Simulation summary

According to vdW-DF3-opt1, tetragonal SrGa$_{2}$Bi (P4/mmm, no. 123) (remark: doubtful) has a mean Fermi velocity of 5.766 10⁵ m/s.
At the HSE06 level, Zr3C2 (R-3m) shows a density of states within about 0.2 eV of the Fermi level of 0.332 states/eV per atom.
According to HSE06, trigonal RbMoSeO$_{6}$ (P312, no. 149) (uniaxial [11$\bar{2}$0] strain of +3%, laterally clamped) (remark: doubtful: the k-mesh, or the interpolation on it, may be too coarse) has a density of states within about 0.2 eV of the Fermi level of 0.155 states/eV per atom.
At the LDA level, hexagonal La$_{2}$PdCuGe$_{2}$ (P$\bar{6}$m2, no. 187) (with the lattice vectors of La$_{2}$NiCuGe$_{2}$) shows a density of states within about 0.2 eV of the Fermi level of 0.460 states/eV per atom.
According to r2SCAN+SOC, tetragonal HfIn$_{2}$Al (I$\bar{4}$m2, no. 119) has a calculated band gap of 0.0 eV.
At the PBEsol level, monoclinic Sr$_{2}$AuBiO$_{6}$ (C2/m, no. 12) (under biaxial strain of +1.6% in the (010) plane, other dimensions fixed) shows a static permittivity of 19.
At the GW (G0W0@PBEsol) level, rhombohedral AlBN$_{2}$ (R3m, no. 160) ([1$\bar{1}$00], [0001] shear strain component = +1.5%) shows a calculated band gap of 4.1 eV.
According to r2SCAN, tetragonal Mo$_{2}$Ni (I4/mcm, no. 140) (with the lattice vectors of Ta$_{2}$Ni) has a density of states within about 0.2 eV of the Fermi level of 1.016 states/eV per atom.